Q: What does HSE06 with spin–orbit coupling give for electrons in IrBi2 [P21/c]?
A: The S (600 K, doping 1e+18 cm⁻³) is 3 μV/K, the S (600 K, doping 1e+19 cm⁻³) is -76 μV/K, the S (600 K, doping 1e+20 cm⁻³) is -153 μV/K and the S (600 K, doping 1e+21 cm⁻³) is -86 μV/K.

Q: What does HSE06 with spin–orbit coupling give for conduction-band electrons in ZnAl4O7 [C2/c, No. 15]?
A: The S (600 K, doping 1e+18 cm⁻³) is -469 μV/K, the S (600 K, doping 1e+19 cm⁻³) is -274 μV/K and the S (600 K, doping 1e+20 cm⁻³) is -107 μV/K.

Q: What does HSE06 with spin–orbit coupling give for conduction-band electrons in BeCdSi2As4 [I-4, No. 82]?
A: The S (600 K, doping 1e+18 cm⁻³) is -626 μV/K, the S (600 K, doping 1e+19 cm⁻³) is -428 μV/K, the S (600 K, doping 1e+20 cm⁻³) is -238 μV/K and the S (600 K, doping 1e+21 cm⁻³) is -98 μV/K.

Task: estimate the r2SCAN with spin–orbit coupling result for holes in Zn2GeSiN4 [P21, No. 4].
Answer: S (600 K, doping 1e+18 cm⁻³) 808 μV/K, S (600 K, doping 1e+19 cm⁻³) 610 μV/K, S (600 K, doping 1e+20 cm⁻³) 413 μV/K and S (600 K, doping 1e+21 cm⁻³) 222 μV/K

Q: What does HSE06 with spin–orbit coupling give for holes in La3Cu3Sb4 [I-43d, No. 220]?
A: The S (600 K, doping 1e+18 cm⁻³) is 23 μV/K, the S (600 K, doping 1e+19 cm⁻³) is 388 μV/K, the S (600 K, doping 1e+20 cm⁻³) is 228 μV/K and the S (600 K, doping 1e+21 cm⁻³) is 78 μV/K.

Q: What does HSE06 with spin–orbit coupling give for conduction-band electrons in Sb2Te2S [R-3m, No. 166]?
A: The S (600 K, doping 1e+18 cm⁻³) is -209 μV/K, the S (600 K, doping 1e+19 cm⁻³) is -157 μV/K and the S (600 K, doping 1e+20 cm⁻³) is -90 μV/K.

Q: What does HSE06 with spin–orbit coupling give for electrons in CaYCuSeS2 [Cmcm]?
A: The S (600 K, doping 1e+18 cm⁻³) is -559 μV/K, the S (600 K, doping 1e+19 cm⁻³) is -362 μV/K, the S (600 K, doping 1e+20 cm⁻³) is -175 μV/K and the S (600 K, doping 1e+21 cm⁻³) is -51 μV/K.

Task: estimate the r2SCAN with spin–orbit coupling result for holes in Ca5(BO3)3F [Cm, No. 8].
Answer: S (600 K, doping 1e+18 cm⁻³) 762 μV/K, S (600 K, doping 1e+19 cm⁻³) 564 μV/K, S (600 K, doping 1e+20 cm⁻³) 365 μV/K and S (600 K, doping 1e+21 cm⁻³) 165 μV/K

Q: What does r2SCAN with spin–orbit coupling give for holes in rhombohedral C3S [R3m, No. 160]?
A: The S (600 K, doping 1e+18 cm⁻³) is 737 μV/K, the S (600 K, doping 1e+19 cm⁻³) is 538 μV/K, the S (600 K, doping 1e+20 cm⁻³) is 339 μV/K and the S (600 K, doping 1e+21 cm⁻³) is 132 μV/K.

Task: estimate the r2SCAN with spin–orbit coupling result for holes in lutetium(III) oxide [R-3c, No. 167].
Answer: S (600 K, doping 1e+18 cm⁻³) 792 μV/K, S (600 K, doping 1e+19 cm⁻³) 594 μV/K, S (600 K, doping 1e+20 cm⁻³) 398 μV/K and S (600 K, doping 1e+21 cm⁻³) 212 μV/K

Task: estimate the r2SCAN with spin–orbit coupling result for electrons in Ca2Sb2O2Se3 [C2/m] (remark: The undoped crystal's own electrons and holes change the coefficient by 10 μV/K or more up to 10¹⁸ per cm³ at 600 K and up to 10¹⁹ at 900 K, and the second set's often at heavier doping and lower temperature too. Those values hang on the gap, and on giving electrons and holes the same relaxation time. r2SCAN usually makes a gap too narrow. HSE06 gives these bands a gap of 0.63 eV).
Answer: S (600 K, doping 1e+18 cm⁻³) -321 μV/K, S (600 K, doping 1e+19 cm⁻³) -370 μV/K, S (600 K, doping 1e+20 cm⁻³) -196 μV/K and S (600 K, doping 1e+21 cm⁻³) -87 μV/K

Q: What does HSE06 with spin–orbit coupling give for holes in Sr2HfZrO6 [Fm-3m, No. 225]?
A: The S (600 K, doping 1e+18 cm⁻³) is 805 μV/K, the S (600 K, doping 1e+19 cm⁻³) is 607 μV/K, the S (600 K, doping 1e+20 cm⁻³) is 409 μV/K and the S (600 K, doping 1e+21 cm⁻³) is 215 μV/K.

Task: estimate the HSE06 with spin–orbit coupling result for electrons in BiGaRh2S6 [P21/m].
Answer: S (600 K, doping 1e+18 cm⁻³) -692 μV/K, S (600 K, doping 1e+19 cm⁻³) -493 μV/K, S (600 K, doping 1e+20 cm⁻³) -296 μV/K and S (600 K, doping 1e+21 cm⁻³) -112 μV/K

Task: estimate the HSE06 with spin–orbit coupling result for conduction-band electrons in antiperovskite Sr3PN [Pm-3m, No. 221].
Answer: S (600 K, doping 1e+18 cm⁻³) -522 μV/K, S (600 K, doping 1e+19 cm⁻³) -326 μV/K, S (600 K, doping 1e+20 cm⁻³) -150 μV/K and S (600 K, doping 1e+21 cm⁻³) -50 μV/K

Q: What does r2SCAN with spin–orbit coupling give for conduction-band electrons in strontianite (strontium carbonate)?
A: The S (600 K, doping 1e+18 cm⁻³) is -585 μV/K, the S (600 K, doping 1e+19 cm⁻³) is -388 μV/K, the S (600 K, doping 1e+20 cm⁻³) is -199 μV/K and the S (600 K, doping 1e+21 cm⁻³) is -59 μV/K.

Task: estimate the HSE06 with spin–orbit coupling result for conduction-band electrons in Al3AsTe3 [Cm, No. 8].
Answer: S (600 K, doping 1e+18 cm⁻³) -570 μV/K, S (600 K, doping 1e+19 cm⁻³) -374 μV/K, S (600 K, doping 1e+20 cm⁻³) -192 μV/K and S (600 K, doping 1e+21 cm⁻³) -72 μV/K

Q: What does HSE06 with spin–orbit coupling give for conduction-band electrons in Sr6Se5 [C2/m, No. 12]?
A: The S (600 K, doping 1e+18 cm⁻³) is -574 μV/K, the S (600 K, doping 1e+19 cm⁻³) is -412 μV/K, the S (600 K, doping 1e+20 cm⁻³) is -219 μV/K and the S (600 K, doping 1e+21 cm⁻³) is -60 μV/K.

Q: What does r2SCAN with spin–orbit coupling give for conduction-band electrons in La2HfN2Se2 [I4/mmm, No. 139] (remark: The undoped crystal's own electrons and holes change the coefficient by 10 μV/K or more up to 10¹⁸ per cm³ at 900 K, and the second set's often at heavier doping and lower temperature too. Those values hang on the gap, and on giving electrons and holes the same relaxation time. r2SCAN usually makes a gap too narrow. HSE06 gives these bands a gap of 1.59 eV)?
A: The S (600 K, doping 1e+18 cm⁻³) is -546 μV/K, the S (600 K, doping 1e+19 cm⁻³) is -349 μV/K, the S (600 K, doping 1e+20 cm⁻³) is -161 μV/K and the S (600 K, doping 1e+21 cm⁻³) is -73 μV/K.

Q: What does HSE06 with spin–orbit coupling give for conduction-band electrons in ScGaF6 [Fm-3m, No. 225] (remark: The electrons are so heavy that they may hop rather than move in bands, which the calculation assumes)?
A: The S (600 K, doping 1e+18 cm⁻³) is -958 μV/K, the S (600 K, doping 1e+19 cm⁻³) is -761 μV/K, the S (600 K, doping 1e+20 cm⁻³) is -563 μV/K and the S (600 K, doping 1e+21 cm⁻³) is -366 μV/K.

Q: What does HSE06 with spin–orbit coupling give for electrons in C3H10CaCl2N2O4 [P-1] (remark: The electrons are so heavy that they may hop rather than move in bands, which the calculation assumes)?
A: The S (600 K, doping 1e+18 cm⁻³) is -766 μV/K, the S (600 K, doping 1e+19 cm⁻³) is -568 μV/K, the S (600 K, doping 1e+20 cm⁻³) is -370 μV/K and the S (600 K, doping 1e+21 cm⁻³) is -173 μV/K.

Q: What does HSE06 with spin–orbit coupling give for holes in 3R-molybdenum sulfoselenide [R3m, No. 160]?
A: The S (600 K, doping 1e+18 cm⁻³) is 550 μV/K, the S (600 K, doping 1e+19 cm⁻³) is 353 μV/K, the S (600 K, doping 1e+20 cm⁻³) is 168 μV/K and the S (600 K, doping 1e+21 cm⁻³) is 60 μV/K.

Q: What does r2SCAN with spin–orbit coupling give for conduction-band electrons in zirconium pyroarsenate [C2/c, No. 15]?
A: The S (600 K, doping 1e+18 cm⁻³) is -664 μV/K, the S (600 K, doping 1e+19 cm⁻³) is -466 μV/K, the S (600 K, doping 1e+20 cm⁻³) is -273 μV/K and the S (600 K, doping 1e+21 cm⁻³) is -101 μV/K.

Task: estimate the r2SCAN with spin–orbit coupling result for conduction-band electrons in InSbSe [Pm, No. 6].
Answer: S (600 K, doping 1e+18 cm⁻³) -482 μV/K, S (600 K, doping 1e+19 cm⁻³) -289 μV/K, S (600 K, doping 1e+20 cm⁻³) -145 μV/K and S (600 K, doping 1e+21 cm⁻³) -77 μV/K

Task: estimate the HSE06 with spin–orbit coupling result for holes in ZrGeO4 [I41/amd].
Answer: S (600 K, doping 1e+18 cm⁻³) 813 μV/K, S (600 K, doping 1e+19 cm⁻³) 615 μV/K, S (600 K, doping 1e+20 cm⁻³) 417 μV/K and S (600 K, doping 1e+21 cm⁻³) 224 μV/K

Q: What does HSE06 with spin–orbit coupling give for conduction-band electrons in AgMg2GaSe4 [I-42m, No. 121]?
A: The S (600 K, doping 1e+18 cm⁻³) is -364 μV/K, the S (600 K, doping 1e+19 cm⁻³) is -178 μV/K and the S (600 K, doping 1e+20 cm⁻³) is -55 μV/K.

Task: estimate the r2SCAN with spin–orbit coupling result for conduction-band electrons in Ba3HfTi2O9 [P-3m1, No. 164].
Answer: S (600 K, doping 1e+18 cm⁻³) -722 μV/K, S (600 K, doping 1e+19 cm⁻³) -524 μV/K, S (600 K, doping 1e+20 cm⁻³) -328 μV/K and S (600 K, doping 1e+21 cm⁻³) -148 μV/K

Task: estimate the HSE06 with spin–orbit coupling result for holes in BaZrWO6 [P-31c, No. 163].
Answer: S (600 K, doping 1e+18 cm⁻³) 653 μV/K, S (600 K, doping 1e+19 cm⁻³) 456 μV/K, S (600 K, doping 1e+20 cm⁻³) 268 μV/K and S (600 K, doping 1e+21 cm⁻³) 125 μV/K

Q: What does HSE06 with spin–orbit coupling give for conduction-band electrons in ordered GeTe0.25Se0.75 [Pmn21, No. 31]?
A: The S (600 K, doping 1e+18 cm⁻³) is -571 μV/K, the S (600 K, doping 1e+19 cm⁻³) is -376 μV/K, the S (600 K, doping 1e+20 cm⁻³) is -196 μV/K and the S (600 K, doping 1e+21 cm⁻³) is -89 μV/K.

Task: estimate the r2SCAN with spin–orbit coupling result for holes in zinc carbodiimide [I-42d, No. 122].
Answer: S (600 K, doping 1e+18 cm⁻³) 786 μV/K, S (600 K, doping 1e+19 cm⁻³) 587 μV/K, S (600 K, doping 1e+20 cm⁻³) 389 μV/K and S (600 K, doping 1e+21 cm⁻³) 194 μV/K

Q: What does r2SCAN with spin–orbit coupling give for electrons in Bi4Nb2O11 [P-1]?
A: The S (600 K, doping 1e+18 cm⁻³) is -684 μV/K, the S (600 K, doping 1e+19 cm⁻³) is -485 μV/K, the S (600 K, doping 1e+20 cm⁻³) is -287 μV/K and the S (600 K, doping 1e+21 cm⁻³) is -87 μV/K.

Task: estimate the HSE06 with spin–orbit coupling result for conduction-band electrons in CaZnOSe [P63mc, No. 186].
Answer: S (600 K, doping 1e+18 cm⁻³) -395 μV/K, S (600 K, doping 1e+19 cm⁻³) -206 μV/K and S (600 K, doping 1e+20 cm⁻³) -68 μV/K

Task: estimate the HSE06 with spin–orbit coupling result for holes in C3H8CaNO7P [P21, No. 4] (remark: The holes are so heavy that they may hop rather than move in bands, which the calculation assumes).
Answer: S (600 K, doping 1e+18 cm⁻³) 788 μV/K, S (600 K, doping 1e+19 cm⁻³) 590 μV/K, S (600 K, doping 1e+20 cm⁻³) 391 μV/K and S (600 K, doping 1e+21 cm⁻³) 189 μV/K